RbOCN (rubidium cyanate) [Ima2, #46] by r²SCAN -> theoretical density 2.91 g/cm³, energy above the lowest-energy combination of other phases 29 meV per atom, E$_{coh}$ 5.08 eV per atom
Ti$_4$InN [Cmcm, #63] by r²SCAN -> bulk modulus B$_0$ 132 GPa
Ba3V2O8 [R-3m] by r2SCAN, without spin-orbit coupling, over all directions -> CBM effective mass 2.63 m0
half-Heusler MgCuSn(111) surface by r²SCAN (remark: on the Mg side of (111), N next to Cu and Mg, H to Cu) -> r2SCAN final-state (FS) energy of NH$_3$ split into neighbouring adsorbates -1.35 eV
K$_3$Au$_5$Pb(101) surface [Imma, #74] by the study of adsorption in HSE06 (starting from r2SCAN's structures) -> adsorption energy E$_{ads}$ of H at the HSE06 level -0.49 eV
Pt$_2$Ge$_5$(20$\bar{1}$) surface [C2/c, #15] by LDA -> workfunction 4.70 eV
Sc$_2$HfS$_4$ [C2/m, #12] by r2SCAN+rVV10 -> shear modulus 58 GPa, elastic modulus 141 GPa
Ho2CoC [Immm] by r²SCAN -> atomic volume 19.9 Å³/atom
V$_5$Te$_4$ [C2/m, #12] by r2SCAN+rVV10 -> average sound velocity v$_m$ 2.52 km s⁻¹, fastest elastic wave speed in any crystal direction 4.62 km s⁻¹, speed of the slowest acoustic mode in its slowest direction 1.58 km s⁻¹, longitudinal acoustic impedance of the polycrystalline aggregate 25.4 MRayl, Cahill's glass limit of the phonon thermal conductivity at 300 K 0.58 W/(m K)
Zn2SeS [I-42d] by DD-RSH-CAM with spin-orbit coupling -> calculated band gap 3.41 eV
Na$_{24}$Er$_7$ScBr$_{48}$ [P$\bar{1}$, #2] by r2SCAN+rVV10 (remark: 4f moments left out) -> net spin moment 0.00 μB/atom
Na$_6$TlSr$_{18}$Ru$_5$O$_{36}$ [P$\bar{3}$, #147] by r²SCAN -> formation energy per atom -2.37 eV per atom